DFT results

PBE predicts that monoclinic titanium palladium nickel silicide Ti$_3$Pd$_4$NiSi$_8$ (Pm) has a volume of 14.7 Å³ per atom.

PBE predicts that monoclinic tin tungsten oxide Sn$_3$WO$_8$ (P2) has a volume of 13.2 Å³ per atom.